DFT results

formula	case	functional	remark	result
the reaction HCOOH* → HCOO* + H* on Ir(111) precovered with 7.8 Cl per nm²	1.03 nm² cell	harmonic transition-state theory on optB88-vdW//rev-vdW-DF2	the same calculation in rev-vdW-DF2 missed its lab check on clean surfaces' barriers; the search may have missed a lower arrangement of the layer	log10 of the forward rate constant in s⁻¹ (200 °C) 1.0; log10 of the forward rate constant in s⁻¹ (300 °C) 2.6; log10 of the forward rate constant in s⁻¹ (400 °C) 3.8; log10 of the backward rate constant in s⁻¹ (300 °C, per site at unit coverages) 5.7; log10 of the reaction probability per collision from the gas (300 °C, if the layer doesn't block it) -10.0
surface reaction CH₃OH_ads → CH₃O_ads + H_ads on Mo(110) with 8.0 × 10¹⁴ cm⁻² of preadsorbed O	1.12 nm² of surface per periodic cell	harmonic transition-state theory on r2SCAN+rVV10//rev-vdW-DF2	the same calculation in rev-vdW-DF2 missed its lab check on clean surfaces' barriers	log10 of the forward rate constant in s⁻¹ (200 °C) 8.0; log10 of the forward rate constant in s⁻¹ (300 °C) 9.0; log10 of the forward rate constant in s⁻¹ (400 °C) 9.6; log10 of the backward rate constant in s⁻¹ (300 °C, per site at unit coverages) -3.2
Mo(C₆H₆)₂* → Mo(C₆H₆)* + C₆H₆* on silicon-terminated tetragonal MoSi₂(112) with 4.8 preadsorbed CH₃/nm²	1.65 nm² of surface per periodic cell	harmonic transition-state theory on RPBE//rev-vdW-DF2	the barrier may be too high, as the path starts above the reactants' lowest state; the layer rearranges into a higher form than its reference, and a lower one may exist; the path may rise further; only an estimate, as no saddle converged; may be too fast, as any rise to the separated fragments isn't counted; the reactant is unbound in this method, so this means little	log10 of the forward rate constant in s⁻¹ (200 °C) -13.3; log10 of the forward rate constant in s⁻¹ (300 °C) -9.0; log10 of the forward rate constant in s⁻¹ (400 °C) -5.9
the reaction Hf(CH3O)(MeCp)* → Hf(CH3O)* + (MeCp)* on Si-terminated HfSi(210) (axes b < c < a)	-	harmonic transition-state theory on optB88-vdW//rev-vdW-DF2	the same calculation in rev-vdW-DF2 missed its lab check on barriers; DFT didn't follow the whole path	log10 of the forward rate constant in s⁻¹ (200 °C) -7.9; log10 of the forward rate constant in s⁻¹ (300 °C) -4.2; log10 of the forward rate constant in s⁻¹ (400 °C) -1.7; log10 of the backward rate constant in s⁻¹ (300 °C, per site at unit coverages) 9.3
reaction Al(CH3CH(CH2)CH3)3* → Al(CH3CH(CH2)CH3)2* + CH3CH(CH2)CH3* on Al-terminated RuAl(100) precovered with 1.9 CH3CH(CH2)CH3 per nm²	1.61 nm² of surface per periodic cell	harmonic transition-state theory on r2SCAN+rVV10//rev-vdW-DF2	the same calculation in rev-vdW-DF2 missed its lab check on clean surfaces' barriers; may be too fast, as any rise to the separated fragments isn't counted	log10 of the forward rate constant in s⁻¹ (200 °C) 3.1; log10 of the forward rate constant in s⁻¹ (300 °C) 4.9; log10 of the forward rate constant in s⁻¹ (400 °C) 6.2
cyclo[CH(O)CHCHCH₂CHCH]_ad + O_ad → cyclo[CH(O)CHCHCHCHCH]_ad + OH_ad on the (100) surface of Rh	-	harmonic transition-state theory on r2SCAN+rVV10//rev-vdW-DF2	the same calculation in rev-vdW-DF2 missed its lab check on barriers	log10 of the forward rate constant in s⁻¹ (200 °C, per site at unit coverages) 2.2; log10 of the forward rate constant in s⁻¹ (300 °C, per site at unit coverages) 4.1; log10 of the forward rate constant in s⁻¹ (400 °C, per site at unit coverages) 5.4
SiHCl₃* dissociation to SiHCl₂* + Cl* on the Ru/Si termination of CsCl-type RuSi(110), O-precovered at 12.3 nm⁻²	0.97 nm² of surface per periodic cell	harmonic transition-state theory on rev-vdW-DF2	this method missed its lab check on clean surfaces' barriers; the surface itself rearranges; the layer rearranges into a lower form than its reference; the layer has a lower arrangement that the search missed; the barrier may be too high, as the path starts above the reactants' lowest state; counts from the reactant's rearranged layer; the top may be too high, as its layer is in a higher form than the reactant's; the search may have missed a lower arrangement of the layer; may include a further rebuilding of the surface	log10 of the forward rate constant in s⁻¹ (200 °C) -20.2; log10 of the forward rate constant in s⁻¹ (300 °C) -14.6; log10 of the forward rate constant in s⁻¹ (400 °C) -10.7
the reaction TiF4* + Al* → TiF3* + AlF* on Al-terminated γ-TiAl(110) precovered with 17.5 Al per nm²	1.37 nm² cell	harmonic transition-state theory on RPBE//rev-vdW-DF2	the barrier may be too low, as DFT didn't follow the whole path; may be too fast, as any rise to the separated fragments isn't counted	log10 of the forward rate constant in s⁻¹ (200 °C, per site at unit coverages) 6.4; log10 of the forward rate constant in s⁻¹ (300 °C, per site at unit coverages) 7.7; log10 of the forward rate constant in s⁻¹ (400 °C, per site at unit coverages) 8.6
reaction Cu(iPr-amd)* → Cu(CH3CH(CH2)NC(CH3)NCH(CH3)CH3)* + H* on Al-terminated θ-CuAl2(001) precovered with 0.5 iPr-amd per nm²	1.83 nm² cell, iPr-amd: N,N'-diisopropylacetamidinate	harmonic transition-state theory on RPBE//rev-vdW-DF2	the surface itself rearranges; may be too fast, as any rise to the separated fragments isn't counted	log10 of the forward rate constant in s⁻¹ (200 °C) -8.5; log10 of the forward rate constant in s⁻¹ (300 °C) -4.9; log10 of the forward rate constant in s⁻¹ (400 °C) -2.4; log10 of the reaction probability per collision from the gas (300 °C, if the layer doesn't block it) -1.9
bond-breaking step AlH(CH₃)₂Cl* → AlH(CH₃)Cl* + CH₃* on η2-CuAl(001) (b < c < a) terminated in Al/Cu	-	harmonic transition-state theory on RPBE//rev-vdW-DF2	-	log10 of the forward rate constant in s⁻¹ (200 °C) 6.9; log10 of the forward rate constant in s⁻¹ (300 °C) 7.7; log10 of the forward rate constant in s⁻¹ (400 °C) 8.2; log10 of the backward rate constant in s⁻¹ (300 °C, per site at unit coverages) 5.6
*NiCl₂ + *B → *NiCl + *BCl on Ni(111)	-	harmonic transition-state theory on rev-vdW-DF2	this method missed its lab check on barriers; the saddle is only one stage's, and another may be higher; a lower path, on which other bonds change too, may exist; DFT didn't follow the whole path	log10 of the forward rate constant in s⁻¹ (200 °C, per site at unit coverages) 7.3; log10 of the forward rate constant in s⁻¹ (300 °C, per site at unit coverages) 8.2; log10 of the forward rate constant in s⁻¹ (400 °C, per site at unit coverages) 8.8; log10 of the backward rate constant in s⁻¹ (300 °C, per site at unit coverages) 5.0
the reaction SiI3N(C(CH3)(NCH(CH3)2))(CH(CH3)2)* → SiI2N(C(CH3)(NCH(CH3)2))(CH(CH3)2)* + I* on Ni/Si-terminated NiSi(010) (axes b < a < c)	-	harmonic transition-state theory on optB88-vdW//rev-vdW-DF2	the same calculation in rev-vdW-DF2 missed its lab check on barriers; the surface itself rearranges; a lower, chelated state may have been missed	log10 of the forward rate constant in s⁻¹ (200 °C) 8.6; log10 of the forward rate constant in s⁻¹ (300 °C) 9.1; log10 of the forward rate constant in s⁻¹ (400 °C) 9.5